DFT results

## bixbyite indium oxide, (C_O + V_O) complex, charge +1, spin 1/2, about C1 symmetry, nucleus: In with 5 O at 2.12 to 2.23 Å and 1 C at 2.45 Å, 2.45 Å from the atom with the most spin
DD-PBE0 on HSE06 geometries results
remark: this charge is never the stable one; the isotropic part lacks core polarization
indium-115 isotropic HFC constant: 322 MHz
¹¹⁵In anisotropic HF coupling A_aniso (A∥ = A_iso + 2A_aniso): 36.6 MHz

## InGaZnO4 [P2/m], Hf on In's site next to a vacancy of In, Ga and Zn ordered in rows, charge -1, spin 1/2, on the In site with 6 O at a mean 2.19 Å and the In site with 6 O at a mean 2.19 Å, about C1 symmetry, nucleus: In with 6 O at 2.13 to 2.21 Å, 5.06 Å from the atom with the most spin
PBEsol on HSE06 geometries results
remark: the isotropic part lacks core polarization
indium-115 isotropic HFC constant: -6.70 MHz
¹¹⁵In anisotropic HF coupling A_aniso (A∥ = A_iso + 2A_aniso): 0.27 MHz